{"formula": "gaseous HfCpMe2⁺", "case": "cation of: (cyclopentadienyl)dimethylhafnium", "xc": "ωB97M-V//ωB97X-D3(BJ)", "2S+1 (ground state)": 1}
{"formula": "gas-phase reaction Hf(OMe)3(SH) → Hf(OMe)3 + SH", "xc": "a collision-limit estimate on CCSD(T)//PBE0-D3(BJ)", "remark": "not checked against measurements", "upper-bound log10 k(p→∞) at 200 °C, with k in s⁻¹": -24.6, "upper-bound log10 k(p→∞) at 300 °C, with k in s⁻¹": -17.0, "upper-bound log10 k(p→∞) at 400 °C, with k in s⁻¹": -11.6}
{"formula": "gas-phase InF3 + SiH4 silylation product complex before separation into In(SiH3)F2 and HF", "case": "multiplicity: singlet", "xc": "ωB97X-D3(BJ)", "entropy relative to the separated reactants at 298 K and 1 bar [J/(mol K)]": -105.8, "additional inter-reactant F–H bond distance [Å]": 1.43, "Mayer bond order of the additional F–H bond between the two reactants": 0.21, "Hirshfeld charge of the first reactant fragment [e]": -0.22}
{"formula": "amorphous InGaZnO_x (In/Ga/Zn molar ratio 10/1/1)", "case": "O atom (bonded to 4 In at 2.14 to 2.28 Å), defect-free quenched configuration #3", "xc": "r²SCAN", "remark": "such values missed their lab check; a learned potential made the glass", "¹⁷O quadrupolar coupling constant C_Q [MHz]": 1.32, "quadrupolar asymmetry parameter ηQ": 0.42}
{"formula": "SiO2(101) surface (α-cristobalite) bearing 4.9 OH/nm² as single silanols", "case": "reaction O-AlCl2* + NH3 → O-AlCl(NH2)* + HCl (co-reactant's ligand exchange; following O-H* + AlCl3 → O-AlCl2* + HCl; the grafted Al is bonded to one O and one OH of the surface), cell cross-section 1.63 nm² parallel to the surface", "xc": "rev-vdW-DF2//r2SCAN+rVV10", "remark": "r2SCAN+rVV10 missed its lab check on barriers; a higher saddle may lie on the way; no saddle was found", "Ea from the adsorbed state [eV]": 1.54}
{"formula": "solid Hf(C9H27Si4)(NMe2)3 (C9H27Si4 has SMILES C[Si](C)(C)[Si-]([Si](C)(C)C)[Si](C)(C)C)", "case": "molecular crystal, space group R3c, 2 formula units per primitive cell", "xc": "rev-vdW-DF2", "remark": "this method missed its lab check on differences between like compounds; melting and decomposition are ignored; this method overstates metal-organics' vapor pressures, on average over tenfold; this functional's sublimation energies depend on the pseudopotentials", "decimal logarithm of the saturated vapour pressure in Pa at 25 °C": -6.1, "decimal logarithm of the saturated vapour pressure in Pa at 125 °C": -0.1, "decimal logarithm of the saturated vapour pressure in Pa at 175 °C": 1.8, "decimal logarithm of the saturated vapour pressure in Pa at 225 °C": 3.4, "solid–vapour equilibrium temperature at 1 Torr [K]": 457}
{"formula": "gas-phase reaction Al(CH3)2Cl → Al(CH3)2 + Cl", "xc": "a collision-limit estimate on ωB97M(2)//PBE0-D3(BJ) with Lindemann falloff", "remark": "not checked against measurements", "decadic logarithm of the maximum rate coefficient in s⁻¹ at 300 °C in 100 Pa of N2": -30.6}
{"formula": "amorphous Si3N4 film surface with NH2 and NH site densities of 4.3 and 4.3 nm⁻², respectively", "case": "reaction N-H* + Mo(MeCp)(CO)2(NO) → N-Mo(CO)2(NO)* + MeCpH (Mo(MeCp)(CO)2(NO) = dicarbonyl(methylcyclopentadienyl)(nitrosyl)molybdenum), in-plane cell area 1.16 nm², pressure of the gas 10 Pa", "xc": "transition-state theory on rev-vdW-DF2//r2SCAN+rVV10", "remark": "this method missed its lab check on sticking probabilities; its edge-sharing tetrahedra may be unusually reactive; one patch of a glass that a learned potential made; the slab has a lower form; with estimated vibrations", "log10(r_net / s⁻¹) per site at 150 °C, competing reactions neglected": -10.3, "log10(r_net / s⁻¹) per site at 250 °C, competing reactions neglected": -8.8, "log10(r_net / s⁻¹) per site at 350 °C, competing reactions neglected": -7.7, "log10(r_net / s⁻¹) per site at 450 °C, competing reactions neglected": -7.0}
{"formula": "Ge(100)-(2×1):F with one F per dimer atom", "case": "etch step (*Ge)GeF3 + HF(g) → *GeH + GeF4(g) (HF breaking the last Ge-Ge back bond; once the site has reacted with 2 F2), computational cell spanning 1.28 nm² in the surface plane", "xc": "r2SCAN+rVV10", "remark": "its k-points omit Γ, so the gap may be too wide", "slab HOMO energy vs. vacuum before the reaction step [eV]": -7.50, "lowest unoccupied orbital energy of the initial slab on the absolute vacuum scale [eV]": -6.06}
{"formula": "the reaction CCCHCHCC* → CCHCHCC* + C* on Mo(321)", "xc": "rev-vdW-DF2", "transition-state C–C bond length for the bond being broken [Å]": 2.05, "ν_imag of the transition state (magnitude, slab frozen) [cm⁻¹]": 298, "net adsorbate charge at the transition state from Bader analysis [e]": -3.22, "ΔZPE‡ (forward) [eV]": -0.06}
{"formula": "reaction Al(C2H5)3(g) + Co(CO)3(NO)(g) → CoAl(s) + 3 C2H4(g) + 3 CO(g) + 3/2 H2(g) + NO(g)", "xc": "optB88-vdW//rev-vdW-DF2", "remark": "this method missed its lab check, putting depositions too far uphill", "ΔE_elec of reaction [eV]": 5.28, "free energy change of the reaction at 200 °C, 1 bar of each gas [eV]": 0.60, "free energy change of the reaction at 300 °C, 1 bar of each gas [eV]": -0.25, "free energy change of the reaction at 400 °C, 1 bar of each gas [eV]": -1.09}
{"formula": "gas-phase ligand-exchange reaction SiCl(CH3)3 + BH3 → SiH(CH3)3 + BH2Cl", "xc": "ωB97M-V//ωB97X-D3(BJ)", "κ_Eckart (highest TS, 100 °C)": 1, "κ_Eckart (highest TS, 200 °C)": 1, "κ_Eckart (highest TS, 300 °C)": 1, "κ_Eckart (highest TS, 400 °C)": 1}
{"formula": "thermal atomic layer deposition of iridium on the Ir(111) surface from Ir(EtCp)(chd) followed by O3", "case": "doses: 10 Pa for 2 s then 100 Pa for 10 s, with 5 s purges, chd: 1,3-cyclohexadiene", "xc": "a mean-field microkinetic model on rev-vdW-DF2 (worse than guessing on published processes)", "remark": "this model missed its lab check; the model has no sink for the precursor's carbon, so any that stays limits growth; saturation is unsure, as dense layers rebuild the surface; no growth of Ir, with solid IrO2 favoured; that may be false, as this functional puts deposition too far uphill", "net GPC (Ir, 100 °C) [atoms/nm²]": 0.00, "net GPC (Ir, 200 °C) [atoms/nm²]": 0.00}
{"formula": "In2O3 in the amorphous state", "case": "O atom (bonded to 3 In; 2.95 Å from the defect) at an O vacancy holding one H (charge +1; as H on metal; the missing O was bonded to 4 In; nearest metals In at 1.8 Å, In at 2.6 Å, In at 2.6 Å, In at 3.6 Å and In at 3.6 Å)", "xc": "LAK on r2SCAN geometries", "remark": "such values missed their lab check; a learned potential made the glass; includes a lasting rearrangement of the glass", "¹⁷O quadrupolar coupling constant C_Q [MHz]": 4.95}
{"formula": "RP-phase Sr5Ti4O13", "case": "(001) film at -3% biaxial strain, space group Ccce, the ideal Ruddlesden-Popper cell's axes a ≤ b", "xc": "LDA", "remark": "the same calculation in r2SCAN+rVV10 missed its lab check; r2SCAN+rVV10 missed a lab check of how strain shifts anatase's soft mode", "soft-mode wavenumber along a [cm⁻¹]": 168, "frequency of the b-polarised soft phonon [cm⁻¹]": 168, "soft-mode wavenumber along c [cm⁻¹]": 111, "fractional soft-mode contribution to ε_ion along a": 0.12, "soft-mode share of the b-axis lattice permittivity": 0.12, "soft-mode fraction of the ionic dielectric constant along c": 0.22}
{"formula": "amorphous Ga-Zn mixed oxide with a molar Ga-to-Zn ratio of 2:1", "case": "Ga atom (bonded to 5 O at 1.85 to 2.08 Å), defect-free quenched configuration #1", "xc": "HSE06 on r2SCAN geometries", "remark": "such values missed their lab check; a learned potential made the glass", "⁷¹Ga QCC (C_Q) [MHz]": 15.7}
{"formula": "dititanium nitride (Ti2N)", "sg": "P42/mnm", "case": "substitutional tungsten impurity at the titanium site (W_Ti)", "xc": "PBEsol on r2SCAN geometries", "remark": "not checked against measurements", "E_sol(W), μ_W = E_bulk(W), μ_Ti = E_bulk(Ti) [eV]": 1.45}
{"formula": "amorphous In-Ga-Zn oxide (In:Ga:Zn = 4:1:1)", "case": "12 O atoms (those within 4 Å of the defect) at an O vacancy (charge +2; the missing O was bonded to 2 In and 2 Ga; nearest metals Ga at 2.2 Å, In at 2.3 Å, In at 2.5 Å, Ga at 2.8 Å and Zn at 3.3 Å)", "xc": "r²SCAN", "remark": "not checked against measurements; a learned potential made the glass; includes a lasting rearrangement of the glass; without the cell's charged background, about 0.2 eV higher per unit of positive charge", "mean initial-state ΔEB(O 1s) relative to the same atoms with no defect [eV]": 0.11}
{"formula": "copper (Cu)", "sg": "Fm-3m", "case": "oxygen interstitial defect (O_i)", "xc": "RPBE + defect scattering theory", "Δρ0/c in the dilute limit [μΩ cm per at.%]": 6.68}
{"formula": "atomic O overlayer on Si-terminated PtSi(011), with axes b < a < c", "case": "1.58 nm² of surface per periodic cell", "xc": "r2SCAN+rVV10//rev-vdW-DF2", "remark": "not checked against measurements; the surface itself rearranges", "average formation energy per adsorbate at a coverage of 5.1 nm⁻², relative to gas-phase O2 [eV]": -3.16}
{"formula": "diamond cubic silicon", "sg": "Fd-3m", "case": "aluminum–chromium defect pair (Al_Si–Cr_i), charge 0, spin 5/2, about C3v symmetry, nucleus: Al with 4 Si at 2.36 to 2.49 Å and 1 Cr at 2.51 Å, part of the defect, 2.51 Å from the atom with the most spin", "xc": "PBEsol on HSE06 geometries", "²⁷Al quadrupolar coupling constant [MHz]": -12.5, "N↑ − N↓ in the atom's Voronoi cell [electrons]": 0.108}
{"formula": "parallel bilayer of GaS on H-MoTe2 midway between AbA BccB and AbA CaaC stacking", "case": "stacking sequence read from the bottom up, capital letters denote anions, lattice-matched by strain", "xc": "HSE06-D3(BJ) on r2SCAN+rVV10 geometries", "remark": "not checked against measurements; sensitive to the layer spacing, which this method didn't relax", "energy relative to AbA BccB stacking [meV per unit cell]": 33.66}
{"formula": "adsorbed antimony cluster of 5 atoms on clean α-Al2O3(0001)", "case": "lowest-energy 3D or upright configuration", "xc": "r2SCAN+rVV10", "r_min(Sb-Sb) within the cluster [Å]": 2.81, "shortest adsorbate–O(surface) distance [Å]": 2.16, "net Bader charge of the cluster [e]": 0.05, "Hirshfeld-partitioned net spin moment on the supported cluster [μ_B]": 0.9, "cluster–substrate binding energy excluding the relaxation of the detached cluster (positive = bound) [eV]": 2.34}
{"formula": "*Mo(CO)6 → *Mo(CO)5 + *CO on the Si-terminated (112) facet of tetragonal-phase MoSi2", "xc": "optB88-vdW//rev-vdW-DF2", "remark": "this method puts whole depositions too far uphill", "ΔE of reaction with adsorbates at infinite separation [eV]": -0.44}